r²SCAN+rVV10 gives BiInSe in Pnma a hole mass in the heaviest direction of 0.65 mₑ, a holes' distance to the next band at their edge of 0.23 eV, a holes' least distance to the next band, among the states near their edge of 0.00 eV and a distance from the holes' edge to the other spin's of 0.00 eV. r2SCAN meta-GGA predicts that Ag2SiP2 in I-42d has a hole mass in the heaviest direction of 0.40 mₑ, a holes' distance to the next band at their edge of 0.94 eV, a holes' least distance to the next band, among the states near their edge of 0.87 eV and a distance from the holes' edge to the other spin's of 0.00 eV. r²SCAN+rVV10 gives In3AlAs4 in P-43m a hole mass in the heaviest direction of 0.51 mₑ, a holes' distance to the next band at their edge of 0.00 eV, a holes' least distance to the next band, among the states near their edge of 0.00 eV and a distance from the holes' edge to the other spin's of 0.00 eV. r²SCAN+rVV10 predicts that Li2ZnSiSe4 in I-42m (remark: or more) has a hole mass in the heaviest direction of 50 mₑ. r²SCAN+rVV10 gives AgAl3As2Te2 in P-4m2 (remark: or more) a hole mass in the heaviest direction of 50 mₑ.